{"formula": "Rb3K2LiP2", "sg": "R-3m", "xc": "DFT-PBEsol", "frequency of the lowest Γ-point optical mode (negative values denote imaginary frequencies) [cm^-1]": 38.02}
{"formula": "ZrAu₂Al", "sg": "P6₃/mmc", "xc": "SOGGA", "frequency of the lowest Γ-point optical mode (negative values denote imaginary frequencies) [cm^-1]": 65.55}
{"formula": "Nb3MoAl2C2", "sg": "P3m1", "xc": "PET-OMat-S (machine-learned potential)", "frequency of the lowest Γ-point optical mode (negative values denote imaginary frequencies) [cm^-1]": 76.52}
{"formula": "BaHSI", "sg": "P6₃mc", "xc": "DFT-PBEsol", "frequency of the lowest Γ-point optical mode (negative values denote imaginary frequencies) [cm^-1]": 28.82, "average ε_∞": 3.641, "direction-averaged n(0)": 1.908, "refractive index difference n_e − n_o": -0.048}
{"formula": "Zr3NbMg2C2", "sg": "P3m1", "xc": "MACE-MPA-0 (machine-learned potential)", "frequency of the lowest Γ-point optical mode (negative values denote imaginary frequencies) [cm^-1]": 25.66}
{"formula": "LiTlO", "sg": "Pmmn", "xc": "MACE-MPA-0 (machine-learned potential)", "remark": "doubtful: it relaxed to a cell whose proportions differ from the given one's by over 8%", "frequency of the lowest Γ-point optical mode (negative values denote imaginary frequencies) [cm^-1]": 27.05}
{"formula": "YPb3", "sg": "Pm-3m", "xc": "DFT-r2SCAN", "frequency of the lowest Γ-point optical mode (negative values denote imaginary frequencies) [cm^-1]": 64.06}
{"formula": "K₃MoTe₄", "sg": "I-43m", "xc": "MACE-MPA-0 (machine-learned potential)", "frequency of the lowest Γ-point optical mode (negative values denote imaginary frequencies) [cm^-1]": 44.58}
{"formula": "CaTiS₃", "sg": "Pm-3m", "xc": "DFT (LDA)", "frequency of the lowest Γ-point optical mode (negative values denote imaginary frequencies) [cm^-1]": -95.18}
{"formula": "AgAlSiO₄", "sg": "I-4", "xc": "DFT-PBEsol", "frequency of the lowest Γ-point optical mode (negative values denote imaginary frequencies) [cm^-1]": 76.11, "average ε_∞": 3.077, "direction-averaged n(0)": 1.754, "refractive index difference n_e − n_o": -0.004}
{"formula": "CdZn4S2Se3", "sg": "I-4m2", "xc": "PET-OMat-S (machine-learned potential)", "frequency of the lowest Γ-point optical mode (negative values denote imaginary frequencies) [cm^-1]": 42.81}
{"formula": "InB₅N₄P₂", "sg": "P-6m2", "xc": "rVV10", "frequency of the lowest Γ-point optical mode (negative values denote imaginary frequencies) [cm^-1]": -476.5}
{"formula": "Fe2Pt7", "sg": "Fmmm", "xc": "DFT-r2SCAN", "frequency of the lowest Γ-point optical mode (negative values denote imaginary frequencies) [cm^-1]": 81.30}
{"formula": "Mn6N", "sg": "P-31m", "xc": "SevenNet-l3i5 (machine-learned potential)", "frequency of the lowest Γ-point optical mode (negative values denote imaginary frequencies) [cm^-1]": 78.96}
{"formula": "MoSnS₂Te₂", "sg": "P-3m1", "xc": "BEEF-vdW", "frequency of the lowest Γ-point optical mode (negative values denote imaginary frequencies) [cm^-1]": -36.27, "R at 589 nm [%]": 58.39, "index of refraction n for 589 nm light": 2.517, "optical extinction coefficient at a wavelength of 589 nm": 3.439, "index of refraction n for 193 nm light": 0.957, "optical extinction coefficient at a wavelength of 193 nm": 1.761}
{"formula": "C₁₂H₁₆ZnN₂S₈", "sg": "C2/m", "xc": "PET-OMAD-S+D3(BJ) (machine-learned potential)", "frequency of the lowest Γ-point optical mode (negative values denote imaginary frequencies) [cm^-1]": 20.70}
{"formula": "Al₆Se₅S", "sg": "P3m1", "xc": "PET-OMAD-S+D3(BJ) (machine-learned potential)", "frequency of the lowest Γ-point optical mode (negative values denote imaginary frequencies) [cm^-1]": 22.28}
{"formula": "CuVF₆", "sg": "R-3", "xc": "DFT-PBEsol", "frequency of the lowest Γ-point optical mode (negative values denote imaginary frequencies) [cm^-1]": 104.3}
{"formula": "NaCdBr₃", "sg": "R-3", "xc": "DFT-PBEsol", "frequency of the lowest Γ-point optical mode (negative values denote imaginary frequencies) [cm^-1]": 45.10, "average ε_∞": 3.670, "direction-averaged n(0)": 1.916, "refractive index difference n_e − n_o": -0.052}
{"formula": "PSnF7", "sg": "P-1", "xc": "rVV10", "frequency of the lowest Γ-point optical mode (negative values denote imaginary frequencies) [cm^-1]": -38.21}
{"formula": "TiPt2Se3Te3", "sg": "P3m1", "xc": "rVV10", "frequency of the lowest Γ-point optical mode (negative values denote imaginary frequencies) [cm^-1]": 25.71}
{"formula": "KSnBi", "sg": "P6₃mc", "xc": "DFT-PBEsol", "frequency of the lowest Γ-point optical mode (negative values denote imaginary frequencies) [cm^-1]": 29.73}
{"formula": "Mg₂BeCd₃Te₆", "sg": "P3m1", "xc": "PET-MAD-S 1.6 (machine-learned potential)", "frequency of the lowest Γ-point optical mode (negative values denote imaginary frequencies) [cm^-1]": 17.41}
{"formula": "Ti₂ScN", "sg": "R-3m", "xc": "MACE-MPA-0 (machine-learned potential)", "frequency of the lowest Γ-point optical mode (negative values denote imaginary frequencies) [cm^-1]": 66.13}
{"formula": "Ti3MoN4", "sg": "R-3m", "xc": "MACE-MPA-0 (machine-learned potential)", "frequency of the lowest Γ-point optical mode (negative values denote imaginary frequencies) [cm^-1]": 110.5}
{"formula": "CaRuIn", "sg": "Pnma", "xc": "DFT-PBEsol", "frequency of the lowest Γ-point optical mode (negative values denote imaginary frequencies) [cm^-1]": 55.40}
{"formula": "Sr₂ZrPbO₆", "sg": "C2/m", "xc": "DFT-PBEsol", "frequency of the lowest Γ-point optical mode (negative values denote imaginary frequencies) [cm^-1]": 61.41}
{"formula": "C₄H₅BrN₂O", "sg": "P-1", "case": "external pressure of 3 GPa", "xc": "rVV10", "frequency of the lowest Γ-point optical mode (negative values denote imaginary frequencies) [cm^-1]": -58.51}
{"formula": "Cd₂ZnSe₂Te", "sg": "P3m1", "xc": "DFT-PBEsol", "frequency of the lowest Γ-point optical mode (negative values denote imaginary frequencies) [cm^-1]": 29.02, "threshold energy for strong absorption (10 per micrometer) [eV]": 2.215, "R at 589 nm [%]": 28.36, "index of refraction n for 589 nm light": 3.227, "optical extinction coefficient at a wavelength of 589 nm": 0.386, "index of refraction n for 193 nm light": 1.958}
{"formula": "LiAs₃O₈", "sg": "C2/m", "xc": "MACE-MPA-0 (machine-learned potential)", "frequency of the lowest Γ-point optical mode (negative values denote imaginary frequencies) [cm^-1]": -81.49}
{"formula": "DyHgPb", "sg": "F-43m", "xc": "DFT-PBEsol", "frequency of the lowest Γ-point optical mode (negative values denote imaginary frequencies) [cm^-1]": 90.95}
{"formula": "BaSrHf₂O₆", "sg": "P4/mmm", "xc": "DFT-PBEsol", "frequency of the lowest Γ-point optical mode (negative values denote imaginary frequencies) [cm^-1]": 37.57, "average ε_∞": 4.582, "direction-averaged n(0)": 2.141, "refractive index difference n_e − n_o": -0.001}